Computed values

formula, symmetry, functional, remark, formation energy referenced to the P21/c phases of Zn3As2O6 and Zn3Sb2O6 [meV atom⁻¹]
Zn12Sb5As3O24, "P1, No. 1", LDA, doubtful: it includes the strain energy of another functional's geometry, 6.373